Simulation summary

Calculations on the (1 1 0) surface plane of alpha-MoSi₂ [I4/mmm] (4.6 Å film) with AM05 yield an E_vac − E_F of 4.11 eV. As measured, MoSi2 (I4/mmm) has a work function of 4.5 eV (approximate mid-value of reported values).